First-principles data

DFT-PBEsol gives TiCr5Ga2 in No. 115 a D(E) averaged from about 0.2 eV below to about 0.2 eV above EF of 0.783 states/eV per atom.
DFT-PBEsol predicts that CsTaBr6 in R-3 has an electron effective mass m* of 0.90 m_e.
MVS gives W2Co3Ni3 in No. 155 a D(E) averaged from about 0.2 eV below to about 0.2 eV above EF of 0.730 states/eV per atom.
HISS gives Mo2WMn6Si3 in C2/m a D(E) averaged from about 0.4 eV below to about 0.4 eV above EF of 0.071 states/eV per atom.